PtPd2NiSi4 (Pm), at 3 GPa
functional: PBEsol
lattice constant a: 5.427 Å
lattice constant b: 3.452 Å
lattice constant c: 5.875 Å
density: 8.734 g/cm³
mean distance to the nearest neighbour: 2.364 Å
shortest distance from Pd to its first shell of neighbours: 2.394 Å